Calculations on an O atom (bonded to 1 In, 1 Ga and 2 Zn; 2.95 Å from the defect) at an O vacancy holding two H (charge 0; as two H on metals; the missing O was bonded to 1 In and 2 Ga; nearest metals Ga at 2.0 Å, Ga at 2.0 Å, In at 2.4 Å, Zn at 2.9 Å and Zn at 3.0 Å) in InGaZnO₄ (amorphous) with DFT-r2SCAN (remark: not checked against measurements; a learned potential made the glass; with the core hole its sign may differ) yield an initial-state O 1s binding-energy shift (relative to its element's mean in the defect-free film) of 0.45 eV and an initial-state O 1s binding-energy shift (relative to the same atom without the defect) of 0.07 eV.